Computed values

- Y2Si2O7 in the amorphous state, reaction Y-O + NH3 → Y-NH2 + H-O of one molecule with one Y-O bond, typical Y–O bond of 2.3 Å, with 7 O around the attacked Y and 1 Si plus 3 Y on the leaving O, at angles of 98°, 105° and 129° to the bond, reactant complex: r2SCAN+rVV10 (remark: a learned potential made the glass) Y–O distance (attacked atom to leaving atom) 2.26 Å, d(Y–N) between the attacked atom and the N from the molecule 2.56 Å, d(N_molecule–H_transferred) 1.02 Å, interatomic distance between the departing O and the migrating H 3.53 Å